Computed values

| compound | space group | case | theory | remark | result |
|---|---|---|---|---|---|
| HfC | P63/mmc | (0001) surface, 11.6 Å film | DFT (PBEsol) | - | electron affinity 3.78 eV |
| tetragonal K$_{2}$TaNbO$_{6}$ | P4/mmm | neutral lithium interstitial (Li$_{i}$), supercell size: 30 atoms | DFT (PBEsol) | - | largest displacement of a host atom 0.284 angstrom |
| monoclinic PdNiGeSi | P2$_{1}$/m | - | DFT (PBEsol) | - | D(E) averaged from about 0.2 eV below to about 0.2 eV above E$_{F}$ 0.302 states/eV per atom |
| trigonal ordered WS$_{1.75}$Te$_{0.25}$ | P3m1 | neutral sulfur-site vacancy (VS) (site 3 of 7), 36-atom supercell, referenced to the pure elements | rev-vdW-DF2 | doubtful: it includes the strain energy of another functional's geometry | E$_{f}$ 3.61 eV |